{"compound": "amorphous HfO2 with 6.7 OH per nm²", "system": "HfI4 adsorbed on a full inhibitor layer of ethanol (bound by EtOH + OH* → C2H5O* + H2O; 5.9 per nm²), 1.19 nm² cell", "method": "transition-state theory on optB88-vdW//r2SCAN+rVV10", "remark": "not checked against measurements; one patch of a glass that a learned potential made; with estimated vibrations", "Arrhenius activation energy of molecular desorption at 250 °C [eV]": 0.80, "base-10 logarithm of the rate constant for desorption of the intact molecule in s⁻¹ at 150 °C": 8.2, "base-10 logarithm of the rate constant for desorption of the intact molecule in s⁻¹ at 250 °C": 10.1, "base-10 logarithm of the rate constant for desorption of the intact molecule in s⁻¹ at 350 °C": 11.3}
{"compound": "InGaZnO4 in the amorphous phase", "system": "O atom (bonded to 1 In and 2 Ga at 1.81 to 2.18 Å), defect-free, quenched sample 3", "method": "HSE06 on r2SCAN geometries", "remark": "such values missed their lab check; a learned potential made the glass", "C_Q(¹⁷O) [MHz]": 5.73}